Calculated properties

Task: estimate the BEEF-vdW result for a (110)-oriented film of Ru<sub>4</sub>CuAl<sub>5</sub> (t<sub>film</sub> ≈ 9 Å, surface ∥ parent {310}_cubic, outermost Ru → Ir).
Answer: E<sub>vac</sub> − E<sub>F</sub> 4.7 eV

Task: estimate the DFT (LDA) result for a neutral Sc vacancy in ScZr3N (Pm-3m) (35-atom cell, from the pure elements) (remark: doubtful: it includes the strain energy of another functional's geometry).
Answer: defect formation energy 2.7 eV

Task: estimate the DFT-PBEsol result for a Cu-on-Co substitution (next to 6 Co and 6 Pd) in Co<sub>2</sub>Pd<sub>3</sub>Ni<sub>2</sub> (R3m) (25% Cu doping).
Answer: unit cell dimension a 2.623 Å, unit cell dimension c 43.98 Å, mean dopant-site bond length (CN = 12) 2.622 Å and change in average atomic volume 0.358 %

Q: What does OFR2 give for the neutral Ba self-interstitial in Ba<sub>2</sub>Pt<sub>3</sub>Ga (Pmm2) (24-atom supercell, referenced to the pure elements) (remark: doubtful: it includes the strain energy of another functional's geometry)?
A: The defect formation energy is 1.4 eV.

Q: What does DFT-PBEsol give for ordered Zr<sub>2</sub>Ta<sub>0.5</sub>Nb<sub>0.5</sub>Si<sub>2</sub> (P4/m)?
A: The volume per atom is 17 Å^3/atom.

Task: estimate the DFT-PBEsol result for MnRu<sub>7</sub>Si<sub>4</sub> (Cc) (far configuration).
Answer: shortest Mn–Mn distance 4.295 Å

Task: estimate the DFT-r2SCAN result for an Ir-on-Ta substitution in Ba<sub>2</sub>AlTaO<sub>6</sub> (Fm-3m) (1 out of 4) (remark: doubtful: differences from other cells or methods may come from unequal k-meshes, smearings or other settings).
Answer: highest spin magnetic moment among all atomic sites 0.893 μ_B

Q: What does DFT-r2SCAN give for Pd7ZnSb2As2 (C2/m)?
A: The electronic DOS in a window of about ±0.4 eV centered on the Fermi energy is 0.430 states/eV per atom.

Q: What does r2SCAN+SOC give for a neutral Pt-on-Si antisite (site 2 of 3) in Ca<sub>2</sub>RuPt<sub>3</sub>Si<sub>4</sub> (P-4m2) (supercell of 30 atoms)?
A: The electronic DOS in a window of about ±0.4 eV centered on the Fermi energy is 0.373 states/eV per atom.

Q: What does vdW-DF2 give for a neutral Se vacancy (site 1 of 8) in ZrSn4S2Se8 (P3m1) (45-atom cell, from the pure elements) (remark: doubtful: it includes the strain energy of another functional's geometry)?
A: The defect formation energy is 0.4 eV.

Task: estimate the DFT-PBEsol result for an Er-on-Al substitution (4-fold site) in θ-Al<sub>2</sub>O<sub>3</sub> (1 out of 24).
Answer: unit cell dimension a 11.84 Å, unit cell dimension b 2.940 Å, unit cell dimension c 5.710 Å, mean dopant-site bond length (CN = 4) 2.038 Å and change in average atomic volume 2.164 %

Task: estimate the HSE03 result for the (010) surface of Ti3Ir (Immm) (4.4 Å film) (remark: doubtful: it includes the strain energy of another functional's geometry).
Answer: specific surface energy 2.1 J m⁻²